DFT results

PBEsol+D3 run on Ga2MgS4 (P-42m, No. 111) (remark: doubtful) finished: hole effective mass mh* harmonically averaged over directions = 1.000 mₑ